First-principles data

Task: estimate the r2SCAN result for SrNiRhAs2 in P4/nmm.
Answer: volume per atom 18 Å³ per atom

Q: What does r2SCAN give for Ca4RhPt in C2/c?
A: The elastic constant C44 is 20.3 GPa, the elastic constant C55 is 18.1 GPa, the elastic constant C66 is 8.4 GPa, the elastic constant C15 is 7.1 GPa, the elastic constant C25 is 4.0 GPa and the elastic constant C35 is 3.1 GPa.

Q: What does r2SCAN give for Au4Sb in I4/m?
A: The volume per atom is 19 Å³ per atom.

Q: What does r2SCAN+rVV10 give for C5H13NO7 in P21?
A: The average volume of carbon atoms by Bader partitioning is 6.2 Å3, the average volume of hydrogen atoms by Bader partitioning is 3.5 Å3, the average volume of oxygen atoms by Bader partitioning is 16.4 Å3 and the average volume of nitrogen atoms by Bader partitioning is 13.2 Å3.

Q: What does r2SCAN give for Ra2SrPaO6 in C2/m?
A: The ⟨q_Bader⟩(Ra) is 1.62 e, the ⟨q_Bader⟩(Sr) is 1.59 e, the ⟨q_Bader⟩(Pa) is 2.88 e and the ⟨q_Bader⟩(O) is -1.29 e.

Q: What does r2SCAN give for Ti4N3 in Cmmm?
A: The D(EF) is 0.52 per eV per atom.

Q: What does r2SCAN give for Zr5RhSb3 in P63/mcm?
A: The D(EF) with spin-orbit interaction is 0.87 per eV per atom.

Task: estimate the r2SCAN result for CaPdF6 in R-3m.
Answer: Pd 4d orbital occupancy per atom 7.5, centroid of the occupied Pd 4d PDOS (E_VBM = 0) -3.35 eV, F 2p orbital occupancy per atom 5.6 and centroid of the occupied F 2p PDOS (E_VBM = 0) -2.74 eV

Q: What does r2SCAN + spin-orbit coupling give for Y2MnNi9 in P4/mmm?
A: The spin magnetization μ₀M is 0.50 T.

Q: What does r2SCAN+U+rVV10 shifted to the HSE06 gap give for CsBaCo2Br8 in P-1?
A: The theoretical offset of the absorption onset above the band gap is 0.00 eV, the absorption threshold for vertical transitions at α = 10 μm⁻¹ is 3.98 eV, the 589 nm absorption coefficient due to k-conserving transitions is 5.0 per μm and the ideal solar cell efficiency for a 0.5 μm thick absorber with direct absorption only is 31.6 %.

Task: estimate the r2SCAN result for Ho6BiO12 in R-3 (remark: 4f levels left out).
Answer: total magnetization excluding 4f moments 1 μB per formula unit, non-4f contribution to the magnetisation 0.045 T and spin polarization P at EF (%, excl. 4f moments) -100

Task: estimate the r2SCAN result for La2Ru2Ge2C in C2/m.
Answer: real part of the relative permittivity at 633 nm 6.8 and imaginary part of the dielectric constant at a wavelength of 633 nm 15